First-principles data

Formula & System & Functional & Remark & Result \\
\hline
reaction TiCl$_{4}$(AsH$_{3}$)(g) → TiCl$_{4}$(g) + AsH$_{3}$(g) & - & CCSD(T)//ωB97X-D3(BJ) & not checked against measurements; some of this molecule's thresholds have a large triples correction & 0 K bond dissociation energy 0.02 eV \\
amorphous 3:2:1 indium-gallium-zinc oxide & O atom (bonded to 2 In and 2 Ga at 2.00 to 2.28 Å), defect-free quenched configuration #8 & r²SCAN & such values missed their lab check; a learned potential made the glass & nuclear quadrupole coupling constant C_Q of ¹⁷O -2.58 MHz; EFG tensor asymmetry 0.36 \\